Simulation summary

| crystal | symmetry | method | result |
|---|---|---|---|
| hexagonal Ta$_{2}$V$_{3}$Ge | P6$_{3}$/mmc | r²SCAN | interband ε2 (0.5 eV) 90; interband ε2 (0.75 eV) 41; interband ε2 (1 eV) 36; interband ε2 (1.25 eV) 38; interband ε2 (1.5 eV) 34; interband ε2 (2 eV) 26 |
| NiPt2Te4 | C2/m | r²SCAN | interband ε2 (0.5 eV) 116; interband ε2 (0.75 eV) 77; interband ε2 (1 eV) 53; interband ε2 (1.25 eV) 33; interband ε2 (1.5 eV) 25; interband ε2 (2 eV) 16 |
| Hf3PdAu2Al3 | P-62m | r²SCAN | interband ε2 (0.5 eV) 20; interband ε2 (0.75 eV) 32; interband ε2 (1 eV) 32; interband ε2 (1.25 eV) 32; interband ε2 (1.5 eV) 32; interband ε2 (2 eV) 21 |
| orthorhombic La$_{4}$Ni$_{3}$Au | Pmm2 | r²SCAN | interband ε2 (3 eV) 13; interband ε2 (5 eV) 5.1 |
| trigonal MgGeP | P$\bar{3}$m1 | r²SCAN | interband ε2 (0.5 eV) 3.3; interband ε2 (0.75 eV) 3.9; interband ε2 (1 eV) 6.5; interband ε2 (1.25 eV) 7.1; interband ε2 (1.5 eV) 5.8; interband ε2 (2 eV) 2.1 |
| tetragonal Ti$_{3}$CoPd$_{2}$ | P4/mmm | r²SCAN | interband ε2 (0.5 eV) 75; interband ε2 (0.75 eV) 55; interband ε2 (1 eV) 39; interband ε2 (1.25 eV) 29; interband ε2 (1.5 eV) 20; interband ε2 (2 eV) 14 |
| rhombohedral La$_{3}$Rh$_{7}$Pd$_{2}$ | R$\bar{3}$m | r²SCAN | interband ε2 (3 eV) 18; interband ε2 (5 eV) 8.7 |
| orthorhombic La$_{2}$NiGe$_{3}$ | Fmmm | r²SCAN | interband ε2 (3 eV) 13; interband ε2 (5 eV) 9.1 |
| CeNi9Si4 | I4/mcm | r²SCAN | interband ε2 (3 eV) 11; interband ε2 (5 eV) 7.9 |
| cubic WFe$_{4}$Rh | F$\bar{4}$3m | r²SCAN | interband ε2 (0.5 eV) 115; interband ε2 (0.75 eV) 82; interband ε2 (1 eV) 52; interband ε2 (1.25 eV) 40; interband ε2 (1.5 eV) 36; interband ε2 (2 eV) 37 |
| tetragonal HfTiIn$_{2}$ | P4/mmm | r²SCAN | interband ε2 (3 eV) 14; interband ε2 (5 eV) 14 |
| orthorhombic BaYSn$_{3}$ | Cmcm | r²SCAN | interband ε2 (0.5 eV) 27; interband ε2 (0.75 eV) 21; interband ε2 (1 eV) 25; interband ε2 (1.25 eV) 24; interband ε2 (1.5 eV) 18; interband ε2 (2 eV) 13 |
| orthorhombic HfAlSi | Cmcm | r²SCAN | interband ε2 (3 eV) 20; interband ε2 (5 eV) 13 |
| Pd4Au3Ga2 | C2/m | r²SCAN | interband ε2 (3 eV) 9.2; interband ε2 (5 eV) 6.2 |
| cubic strontium hafnium ruthenium oxide Sr2HfRuO6 | Fm-3m | r²SCAN | interband ε2 (0.5 eV) 1.2; interband ε2 (0.75 eV) 0.27; interband ε2 (1 eV) 0.06; interband ε2 (1.25 eV) 0.01; interband ε2 (1.5 eV) 0.00; interband ε2 (2 eV) 0.00 |
| trigonal Sc$_{2}$ZrIr$_{2}$ | P$\bar{3}$m1 | r²SCAN | interband ε2 (3 eV) 12; interband ε2 (5 eV) 13 |
| orthorhombic Zr$_{2}$TaIr$_{3}$ | Immm | r²SCAN | interband ε2 (3 eV) 22; interband ε2 (5 eV) 15 |
| hexagonal Zr$_{3}$Ni$_{2}$AuAl$_{3}$ | P$\bar{6}$2m | r²SCAN | interband ε2 (0.5 eV) 53; interband ε2 (0.75 eV) 38; interband ε2 (1 eV) 31; interband ε2 (1.25 eV) 38; interband ε2 (1.5 eV) 32; interband ε2 (2 eV) 24 |
| monoclinic LaMg$_{3}$Rh | P2$_{1}$/m | r²SCAN | interband ε2 (3 eV) 10; interband ε2 (5 eV) 4.5 |
| orthorhombic Sb$_{5}$Se | Imm2 | r²SCAN+rVV10 | interband ε2 (3 eV) 7.6; interband ε2 (5 eV) 3.1 |
| Zr3Mn3Ge2Si | P-62m | r²SCAN | interband ε2 (0.5 eV) 37; interband ε2 (0.75 eV) 31; interband ε2 (1 eV) 35; interband ε2 (1.25 eV) 25; interband ε2 (1.5 eV) 22; interband ε2 (2 eV) 22 |
| cubic CuPd$_{4}$Se$_{8}$ | F$\bar{4}$3m | r²SCAN | interband ε2 (3 eV) 11; interband ε2 (5 eV) 3.6 |
| tetragonal Y$_{3}$Pd$_{12}$Sn | P4/mmm | r²SCAN | interband ε2 (0.5 eV) 39; interband ε2 (0.75 eV) 32; interband ε2 (1 eV) 19; interband ε2 (1.25 eV) 15; interband ε2 (1.5 eV) 21; interband ε2 (2 eV) 20 |
| tetragonal La$_{3}$IrS$_{2}$ | I4/mmm | r²SCAN+rVV10 | interband ε2 (3 eV) 8.1; interband ε2 (5 eV) 6.6 |